Formula, System, Functional, Remark, Result
amorphous In-Zn-O with In:Zn = 2:1, "O atom (bonded to 2 In and 1 Zn at 1.90 to 2.07 Å), no defects, quench #5", r2SCAN, such values missed their lab check; a learned potential made the glass, quadrupole coupling C_Q of ¹⁷O 5.67 MHz; field-gradient asymmetry η 0.48
HfAl2O5 (amorphous), "one Ar atom, at one cell's bottleneck, in a ring of 4 Al, 1 Hf and 5 O atoms, centred 1.89 Å from the nearest atom of the undisturbed glass, closest contact Ar to Al 2.35 Å", PBE0-D3(BJ) on r²SCAN+rVV10 geometries, "not checked against measurements; a learned potential made the glass; bonds of the glass change; one of the path's saddles is unconfirmed, so the barrier may be too low", "barrier to permeation (highest point of the easiest path through the glass, relative to the free gas) 4.88 eV; barrier to diffusion (highest point of the easiest path through the glass, relative to the lowest site) 3.77 eV"
monoclinic HfO2, "pair made of tin on the hafnium site and a lithium interstitial (Sn_Hf–Li_i), M_tot = 0 μ_B at q = +1, M_tot = 1 μ_B at q = 0", HSE06, "one charge is never the lowest (negative U); the host also self-traps holes; such barriers missed their lab check, and real ones can be far lower", classical capture barrier from the configuration-coordinate curves (hole capture at charge 0) 2.47 eV
pristine Mo(110), "band of the C-C stretch of CH bonded to two C and Mo (mixed with the bend of CH bonded to two C and two Mo; C-C stretch of CH bonded to two C and two Mo; the 2nd highest in wavenumber of 3 such; one mode per cell) at the reacting site after the step C5H5* → C5H4* + H* (earlier: Cp is adsorbed alone), cell covering 1.1 square nanometres", rev-vdW-DF2, such values missed their lab check in r2SCAN+rVV10; the product may have lower forms, harmonic wavenumber 1272 cm-1